At the CCSD(T)//ωB97X-D3(BJ) level, gaseous SnH2(py) (name: dihydrido(pyridine)tin) (remark: not checked against measurements) shows a first vertical ionization energy of 7.44 eV, an adiabatic ionisation potential (AIP) of 6.89 eV, an EA (vertical) of 0.19 eV, an adiabatic electron affinity of 0.62 eV and a first VDE of the corresponding monoanion of 0.80 eV.

At the r²SCAN level, a (100)-oriented CsCl-type NiAl surface ending in a layer of Al and carrying one Ru adatom per simulation cell (A = 131 Å² per surface cell) shows a mean Al–Ru bond distance across the interface between added atoms and substrate of 2.42 Å and a mean Ni–Ru bond distance across the interface between added atoms and substrate of 2.97 Å.

At the r²SCAN on r²SCAN+rVV10 geometries level, a surface Zr atom (bonded to 6 O, and to Cl of the adsorbate; 1.7 Å below the adsorbate-free surface's top heavy atom) beside reacted HCl (split into Cl (on Zr) and H (on O)) on hydroxylated monoclinic ZrO2(-111), with 4.5 bridging OH per nm² (coverage 0.75 per nm²) (remark: other products may be lower) shows a ground-state Bader charge of Zr of 2.63 e and an atoms-in-molecules (AIM) charge on Zr with the core vacancy present and its charge counted of 2.65 e.

At the r²SCAN-D4/SMD//B3LYP-D4 with no outer waters level, the aqueous equilibrium [MoO2(OH)2(H2O)] + C6H6O2 ⇌ [MoO2(C6H5O2)(OH)(H2O)] + H2O (ligand, in any protonation state: catecholate) (remark: not checked against measurements, and ωB97M-V/SMD's mean absolute error on binding constants is 8.1 log units) shows a log Keq at 25 °C of 0.9.

At the ωB97M-V//ωB97X-D3(BJ) level, the gas-phase dissociation BCl(OH)2 → B(OH)2 + Cl (remark: not checked against measurements) shows a bond dissociation energy at 0 K of 5.29 eV.

At the rev-vdW-DF2 level, Sb substituting for one Mo atom at a depth of 4.1 Å in Si-terminated Mo3Si(110) shows a height h of Sb above the top atoms of the bare surface of -4.04 Å, a deviation of the antimony atom from the regular lattice position of 0.07 Å, a shortest Sb–Mo distance of 2.51 Å, a shortest Sb–Si distance of 2.82 Å, a Bader charge on Sb of -0.03 e and a maximum host-atom displacement of 0.13 Å.

According to scalar-relativistic r²SCAN, a free pair of neutral magnesium and scandium atoms (lowest electronic state found, relative to the separated-atom limit) (remark: not checked against measurements) has a pair potential V(r) at r = 1 Å of 70.99 eV, a pair potential V(r) at r = 1.1 Å of 47.95 eV, a pair potential V(r) at r = 1.2 Å of 32.12 eV, a pair potential V(r) at r = 1.3 Å of 21.80 eV, a pair potential V(r) at r = 1.4 Å of 15.14 eV and a pair potential V(r) at r = 1.5 Å of 10.80 eV.

According to RPBE ΔSCF on r²SCAN+rVV10 geometries, a C atom (in C2H5Zn; bonded to 3 H and C) of reacted ZnEt2 (split into C2H5Zn (on Ir) and C2H5 (on Ir)) on 0.25 ML O(fcc)/Ir(111)-(2×2) (θ = 0.98 nm⁻²) (remark: not checked against measurements; other products may be lower) has a ΔEB(C 1s) relative to C bonded to 3 H and C in ZnEt2(g), after adding the adsorbate-free surface's work function Φ of -1.11 eV.

At the harmonic transition-state theory on optB88-vdW//rev-vdW-DF2 level, the reaction MoO2Cl* → MoO2* + Cl* on Si-terminated Mo5Si3(110) (remark: the same calculation in rev-vdW-DF2 missed its lab check on barriers; the saddle is mainly another motion than the bond's breaking) shows a log10(kf/s⁻¹) at 200 °C of 6.1, a log10(kf/s⁻¹) at 300 °C of 7.4, a log10(kf/s⁻¹) at 400 °C of 8.3 and a log₁₀(k_−1/s⁻¹), reverse step, per site with θ = 1 for each reacting adsorbate, T = 300 °C of 6.0.

At the transition-state theory on optB88-vdW//r²SCAN+rVV10 level, tetrakis(dimethylamido)zirconium adsorbed on a full inhibitor layer of acetylacetone (enol) (bound by Hacac → C5H7O2* + ½ H2; 3.4 per nm²) on clean TiN(100) (slab cell with a surface area of 1.78 nm²) (remark: not checked against measurements; its electronic state is in doubt; with estimated vibrations) shows a lg(k_des/s⁻¹), molecular desorption, T = 150 °C of 9.5, a lg(k_des/s⁻¹), molecular desorption, T = 250 °C of 11.4 and a lg(k_des/s⁻¹), molecular desorption, T = 350 °C of 12.6.

At the B2GP-PLYP-D3(BJ)//ωB97X-D3(BJ) level, gaseous NiH⁺ (triplet, cation of: nickel monohydride) (remark: the singlet is spin-contaminated, so the true gap may differ much) shows a relative electronic energy of the singlet (triplet = 0) of 0.58 eV.

At the r²SCAN level, an O atom (bonded to 1 In, 1 Ga and 1 Zn; to 1 In, 1 Ga and 2 Zn without the defect; 1.61 Å from the defect) at interstitial H (charge +1; as a hydroxyl; nearest metals Zn at 2.2 Å, Zn at 2.4 Å, Ga at 2.4 Å, Zn at 2.5 Å and Zn at 2.5 Å) in amorphous mixed oxide of indium, gallium and zinc in the atomic proportions 1:3:2 (remark: not checked against measurements; a learned potential made the glass; without the cell's charged background, about 0.2 eV higher per unit of positive charge; with the core hole its sign may differ) shows an O 1s binding energy shift in the initial-state approximation, relative to the O mean in the pristine film of -0.08 eV and a ΔEB(O 1s, initial state) with respect to the same site in the defect-free cell of -0.51 eV.

At the ωB97M-V//ωB97X-D3(BJ) level, the gas-phase dissociation Si(NHSiMe3)⁺ → Si + NHSiMe3⁺ (rearranged) (remark: not checked against measurements) shows an E_diss at 0 K of 4.31 eV.

At the HSE level, boron-doped wurtzite Al0.67Sc0.33N (12.5% of cation sites) (σ = 0, single SQS configuration, Al26Sc16B6N48) (remark: the same calculation in r2SCAN+rVV10 missed its lab check) shows an ε∞ perpendicular to c of 4.90 and an ε∞ parallel to c of 5.02.

At the PBE0-D3(BJ) level, gaseous LaCp3 shows a permanent dipole moment of 0.01 D, a highest occupied molecular orbital (HOMO) energy of -5.94 eV, a calculated HOMO-LUMO energy gap of 4.54 eV, a zero point energy of 657.5 kJ mol⁻¹, a molar entropy under standard conditions of pressure, 298 K of 501 J/(mol K) and a harmonic wavenumber of the most intense infrared absorption of 783 cm-1.

According to r²SCAN, bcc Mo Σ3 (112)[1-10] symmetric tilt grain boundary containing Sn solute (substitutional at a Mo site 1.4 Å from the GB plane, one solute per 0.73 nm²) (remark: this method missed its lab check) has a dopant or impurity segregation energy, bulk Mo substitutional site as zero (negative if trapped) of -0.24 eV.

According to r²SCAN with HSE06 band edges, Ce on Pb's site in Pb2ZrTiO6 (R3m) (on the 3a site with 9 O neighbours at a mean 2.77 Å) (remark: such peaks were too low in GaN; not checked against measurements) has a luminescence peak if a centre of charge +2 captures an electron radiatively of 1.40 eV.

According to rev-vdW-DF2, the band of the Hf-Cl stretch of Cl bonded to Hf (one mode per cell) at the reacting site after the step O-HfCl3* + NH3 → O-HfCl2(NH2)* + HCl (earlier: HfCl4 binds at O-H and loses Cl as HCl) on α-cristobalite SiO2(101) with 4.9 single silanols per nm² (1.6 nm² cell) (remark: such values missed their lab check in r2SCAN+rVV10; the product may have lower forms; less sure, as it couples to atoms that were held) has a harmonic normal-mode frequency of 361 cm-1.

At the RPBE//rev-vdW-DF2 level, Rh(C2H5)(CO)2* → Rh(CO)2* + C2H5* on Rh(111) (remark: this method puts whole depositions too far uphill) shows a ΔEr (each adsorbed species calculated separately) of 0.19 eV.

According to r²SCAN-D4//ωB97X-D3(BJ), the gas-phase dissociative electron attachment e⁻ + YCl3(OMe2) → YCl2(OMe2)⁻ (as loosely held pieces) + Cl (remark: not checked against measurements) has a thermochemical threshold at 0 K of 5.32 eV.

According to RPBE on r²SCAN geometries, dissolved Zn in TiAl3 (I4/mmm) (rich limits set by the pure elements or spontaneous vacancies, ignoring other compounds) (remark: the same calculation in r2SCAN missed its lab check; this route is in doubt) has an equilibrium Ea for Al-vacancy-assisted diffusion from the ground-state site, Ti-rich of 2.57 eV and an equilibrium Ea for Al-vacancy-assisted diffusion from the ground-state site, Al-rich of 3.08 eV.

At the HSE06 on r²SCAN geometries level, an O atom (bonded to 3 Ga; 2.58 Å from the defect) at an O vacancy (charge +2; the missing O was bonded to 1 In and 2 Ga; nearest metals Ga at 1.9 Å, Ga at 2.2 Å, In at 2.7 Å, Ga at 3.2 Å and Zn at 3.5 Å) in low-density amorphous InGaZnO4 (5.24 g/cm³) (remark: such values missed their lab check; a learned potential made the glass) shows a nuclear quadrupole coupling constant C_Q of ¹⁷O of 6.97 MHz.

At the r²SCAN+rVV10 level, the reaction Si-CH3 + HF → Si-F + CH4 of one molecule with one Si-CH3 bond in Si22C22O33H66 supercell representing low-k OSG (SiCOH) with one terminal methyl per Si (one bond chosen for a low TS, 1.85 Å long, coordination 2 O + 2 C at the attacked Si and 3 H + 1 Si at the leaving C, angles to the bond at that C 111°, 111°, 113°) (remark: this method missed its lab check on reaction energies; the glass is a bond-switching model) shows a G(products) − G(reactants) at 25 °C with the by-product in the gas phase and each gas at 1 bar of -1.60 eV, a G(products) − G(reactants) at 400 °C with the by-product in the gas phase and each gas at 1 bar of -1.56 eV and a G(products) − G(reactants) at 900 °C with the by-product in the gas phase and each gas at 1 bar of -1.48 eV.

According to scalar-relativistic ωB97M-V, a free pair of neutral gold and lead atoms (lowest electronic state found, relative to the separated-atom limit) (remark: not checked against measurements; lacks spin-orbit coupling, which matters here) has a pair potential V(r) at r = 2 Å of 2.498 eV, a pair potential V(r) at r = 2.2 Å of -0.801 eV and a pair potential V(r) at r = 2.4 Å of -2.015 eV.